With r2SCAN-D4//ωB97X-D3(BJ), we obtain for the reaction HfHCl(g) + e⁻ → HfH⁺(g) + Cl(g) + 2e⁻ (remark: not checked against measurements) a thermochemical threshold at 0 K of 12.10 eV.

Calculations on the gas-phase dissociative electron attachment e⁻ + PhNHMe → Ph + NHMe⁻ (parent molecule: N-methylaniline) with PBE0-D3(BJ)//ωB97X-D3(BJ) (remark: not checked against measurements) yield a thermochemical threshold at 0 K of 3.94 eV.